Crystal  Symmetry  Functional  Elastic constant C44 [GPa]  Poisson's ratio (Hill average)  Vickers hardness (empirical estimate) [GPa]  Longitudinal speed of sound in a polycrystal [km/s]  Transverse speed of sound in a polycrystal [km/s]  Elastic Debye temperature [K]
Ga5P2As3  I-4m2  PET-OMAD-S (machine-learned potential)  52.74  0.257  6.043  5.009  2.864  340.1